Calculated properties

Formula & Space group & System & Method & Remark & Result \\
\hline
cubic zirconium nitride & Fm-3m, #225 & S hopping between interstitial positions, at rest S takes a site of N and pushes that atom out & r2SCAN+rVV10 on rescaled r2SCAN geometries & not checked against measurements; the lowest interstitial has a host atom off its site, which may take a high barrier to reach; in the undisturbed crystal it would dissolve less, bind to vacancies much more strongly and perhaps move faster; the small cell strains the interstitial, raising its energy; the small cell strains the saddle, raising its energy; a lower path may have been missed & 3D migration energy barrier Em without zero-point correction 3.46 eV; 3D diffusion barrier with r2SCAN zero-point correction 3.45 eV \\
single Ga adatom on the Al(100) surface & - & - & RPBE & the same calculation in r2SCAN+rVV10 missed its lab check on barriers & activation energy for adatom hopping along the easiest direction 0.368 eV \\
Ga on Si's site near the interface of Si3N4 on the polar faces of Al0.25Ga0.75N & - & 1.7 Å into the amorphous Si3N4 from interface 1, the metal face, (0001), of Al0.25Ga0.75N against Si3N4, at a site bonded to 4 N & HISS & one site in one model; involves a charge at which the stack's own anions bond to each other; the same calculation in HSE06 missed its lab check & +1/0 CTL relative to the Al0.25Ga0.75N VBM 1.05 eV \\
gaseous Fe(CO)3(OH2) & - & name: aquatricarbonyliron & CCSD(T)//ωB97X-D3(BJ) & not checked against measurements; a large triples correction; spin-contaminated; a ground state's spin is unsure & IP_ad 6.68 eV \\
β-gallium oxide & C2/m, #12 & Si–In defect pair (Si(Ga)–In(Ga)), charge +1, at a 6-fold site of Ga and a 4-fold site of Ga, C1 symmetry, local vibrational mode: the 2nd highest of 4 & PBEsol at r2SCAN's lattice & its lab check passed, but had no case like this & harmonic vibrational wavenumber 879 cm⁻¹ \\
hydrogen interstitial (H_i) in a-In-Hf-Zn-O with In:Hf:Zn = 3:1:2 & - & 145-atom sample no. 1 & r2SCAN + transition-state theory & a learned potential made the glass; the activation energy is too high, to judge by measurements on In-Ga-Zn oxides & log10 of the effective defect diffusivity in cm²/s at 100 °C, Fermi level at the conduction band minimum, including trapping at charge -1 -16.6; log10 of the effective defect diffusivity in cm²/s at 200 °C, Fermi level at the conduction band minimum, including trapping at charge -1 -13.5; log10 of the effective defect diffusivity in cm²/s at 300 °C, Fermi level at the conduction band minimum, including trapping at charge -1 -11.5; log10 of the effective defect diffusivity in cm²/s at 400 °C, Fermi level at the conduction band minimum, including trapping at charge -1 -10.1 \\
a-In-Ga-O (cation ratio In:Ga = 2:1) & - & O atom (neighbours Ga at 1.88 Å (which has 5 O), In at 2.06 Å (5 O), In at 2.29 Å (6 O), In at 2.39 Å (6 O); 2.56 Å from the defect) at interstitial H (charge -1; as H on metal; nearest metals In at 1.7 Å, Ga at 2.6 Å, In at 2.8 Å, In at 3.0 Å and In at 3.4 Å) & LAK ΔSCF on r2SCAN geometries & not checked against measurements; a learned potential made the glass; usually not the lowest form at this charge; includes a lasting rearrangement of the glass; without the cell's charged background, about 0.2 eV higher per unit of positive charge & XPS chemical shift ΔEb of the O 1s level relative to its mean in the defect-free film -0.04 eV \\
reaction AlH3(N(CH3)3)* → AlH3* + N(CH3)3* on Al-terminated γ-TiAl(110) precovered with 19.0 Ti per nm² & - & 1.37 nm² cell & harmonic transition-state theory on RPBE//rev-vdW-DF2 & the surface itself rearranges; the layer rearranges into a lower form than its reference; may be too fast, as any rise to the separated fragments isn't counted & log₁₀ of the surface reaction probability per collision from the gas phase at 300 °C 0.0 \\
anatase (titanium dioxide) & - & Sc-on-Ti substitution, charge 0, spin 1/2, about C2v symmetry, nucleus: O with 2 Ti at 2.09 Å and 1 Sc at 2.24 Å, with the most spin & HSE & a lower, rearranged state exists & ¹⁷O isotropic hyperfine coupling constant -48.9 MHz; ¹⁷O dipolar hyperfine coupling T (A∥ = a_iso + 2T) -129 MHz; ¹⁷O NQCC -14.5 MHz; EFG asymmetry (Vxx − Vyy)/Vzz 0.26; spin density integrated over the atom's Voronoi cell 0.883 electrons; s-orbital spin population in the atom's PAW sphere 0.013 electrons \\
cubic yttrium oxide & Ia-3, #206 & Ti-on-Y substitution, charge 0, spin 1/2, on the Y site with 6 O at a mean 2.28 Å, about S6 symmetry, nucleus: Y with 6 O at 2.25 to 2.32 Å, 3.46 Å from the atom with the most spin, mean of 6 alike & HSE & hardly checked against measurements for such a metal; the isotropic part lacks core polarization & ⁸⁹Y principal hyperfine coupling constant (smallest in magnitude) -0.92 MHz; intermediate-magnitude principal value of the ⁸⁹Y hyperfine tensor -1.05 MHz; ⁸⁹Y principal hyperfine coupling constant (largest in magnitude) -1.30 MHz \\
ZrCp(NMe2)3 adsorbed on bare TiN(111), ending in Ti & - & coverage 0.68 per nm², intact & rev-vdW-DF2 & the same calculation in r2SCAN+rVV10 missed its lab check; may include a change of the slab's magnetic state; at best metastable, as a reacted form is lower in r2SCAN+rVV10 & E_ads (negative for stable adsorption) -3.42 eV \\
bare Mo(110) slab & - & C atom (in C8H21N2Si; bonded to 3 H and C; one of 6 alike) of reacted SiH2(NHtBu)2 (split into C8H21N2Si (on Mo) and H (on Mo)), coverage 0.65 per nm² & r2SCAN ΔSCF on r2SCAN+rVV10 geometries & its lab check passed, but had no case like this; other products may be lower & C 1s core-level binding energy relative to EF (calibrated against one experimental peak) 284.65 eV \\
Si3Ge (space group P-4m2) in which Be replaces 6.25% of the Ge atoms (7.5×10²⁰ cm⁻³) & - & ordered alloy, periodic array of neutral dopants, at the undoped r2SCAN lattice, no spin-orbit coupling & TASK on r2SCAN geometries & the same calculation in HSE06 missed its lab check & theoretical bandgap shift upon doping, measured between the host-like band edges -0.080 eV \\
nitrided SiO2 on the polar faces of 4H-SiC & - & Si atom (bonded to 1 H at 1.47 Å, 2 O at 1.63 to 1.64 Å and 1 N at 1.72 Å; bonded to the added H; 1.8 Å into the amorphous SiO2 from the interface at the Si face (0001) of 4H-SiC) at an O vacancy with added H (charge -1; 1.6 Å into the amorphous SiO2 from the interface at the Si face (0001) of 4H-SiC) in a stack & HSE06 ΔSCF & atoms' shifts narrowly missed their lab check; one small model of the interface; a lower structure may be missing; the frozen core made Si's shifts 12% too large in test molecules; includes this model's interface dipole & Si 2p BE shift (reference: mean peak position inside defect-free 4H-SiC) 0.75 eV \\
magnesium and silicon co-doped zinc blende Al0.75Sc0.25N, 4.17 at.% Mg and 4.17 at.% Si on the cation sublattice & - & stress-free, one quasi-random Al32Sc12Si2Mg2N48 cell & r²SCAN & not checked against measurements & cell parameter a 4.500 Å \\
cubic platinum dialuminide & Fm-3m, #225 & Rh-on-Al substitution, rich limits set by the pure elements or spontaneous vacancies, ignoring other compounds & optB86b-vdW on r2SCAN geometries & not checked against measurements & heat of solution of bulk rhodium at the Pt-rich limit 0.03 eV; heat of solution of bulk rhodium at the Al-rich limit 1.35 eV \\
amorphous In-Zn oxide (In:Zn = 2:1) & - & O atom (neighbours Zn at 1.98 Å (which has 4 O), In at 2.15 Å (5 O), In at 2.21 Å (6 O), In at 2.22 Å (5 O)), defect-free, quenched sample 8, 1 eV broadening, energy scale calibrated to ZnO's measured peak & r2SCAN with half a core hole & not checked against measurements; a learned potential made the glass & maximum cross-section σ_max of the 1st of 2 O K-edge absorption peaks 0.99 Mb; σ_peak (O K-edge, 2nd of 2 peaks) 1.17 Mb \\
CF2CCHC(CF2)OH adsorbed on Al/Cu-terminated θ-CuAl2(101) & - & - & r2SCAN+rVV10//rev-vdW-DF2 & the same calculation in rev-vdW-DF2 missed its lab check on binding energies & adsorption free energy in the harmonic approximation at 200 °C and 10 Pa -1.21 eV; adsorption free energy in the harmonic approximation at 300 °C and 10 Pa -0.90 eV; adsorption free energy in the harmonic approximation at 400 °C and 10 Pa -0.59 eV \\
cubic tantalum carbide & Fm-3m, #225 & Y diffusion via vacancies, on Ta's site, paired with a vacancy of Ta & PBEsol on r2SCAN geometries & the same calculation in r2SCAN missed its lab check & extrinsic diffusion activation energy (fixed vacancy concentration) 5.69 eV \\
tetragonal tin monoxide & - & H–H defect pair (H(i)–H(i)), charge +2, C1 symmetry, atom: the defect's H with the shorter distance to its nearest O, with 1 O as neighbours & r²SCAN & the structure may be metastable in r2SCAN & Einstein wavenumber ν̃_E in the stiffest direction with the remaining atoms held fixed 3282 cm⁻¹; ν̃_E (intermediate-stiffness axis, all other atoms fixed) 994 cm⁻¹; Einstein wavenumber along the softest principal axis (all other atoms fixed) 712 cm⁻¹ \\
CH2C(O)CCHC adsorbed on Ir(100) & - & - & optB88-vdW//rev-vdW-DF2 & the same calculation in rev-vdW-DF2 missed its lab check & energy of formation from CH4(g), H2O(g) and H2(g) 4.84 eV \\
amorphous InGaZnO4 with 6.9 OH per nm² & - & band of the rock of CH3 bonded to C (mixed with the rock of CH2 bonded to C and N; the higher in wavenumber of 2 such; one mode per cell) at the reacting site before the step O-H* + O-SiH2(NEt2)* → (O)2SiH2* + HNEt2 (earlier: SiH2(NEt2)2 binds at O-H and loses NEt2 as HNEt2), 1.2 nm² cell & rev-vdW-DF2 & such values missed their lab check in r2SCAN+rVV10; one small patch, and a learned potential made the glass & ω_harm 1096 cm⁻¹ \\
amorphous InGaZnO_x (In/Ga/Zn molar ratio 1/3/6) & - & O atom (bonded to 2 Ga and 1 Zn at 1.89 to 1.94 Å), defect-free, quenched sample 6 & r2SCAN with semicore states & such values missed their lab check; a learned potential made the glass & C_Q(¹⁷O) 5.49 MHz \\
polar orthorhombic (Pca21) ZrO2 with Y on 6.25% of the cation sites and H on 3.12% of the anion sites & - & stress-free, one quasi-random Zr30Y2O62H2 cell, uniform polarization reversal through the tetragonal structure & HSE06 on r2SCAN+rVV10 geometries & not checked against measurements & ferroelectric switching barrier 39.9 meV per formula unit \\